First-principles data

Formula, Space group, Method, Electron effective mass [mₑ]
monoclinic Na5Cl3I2, "C2/m, #12", DFT (PBE), 0.35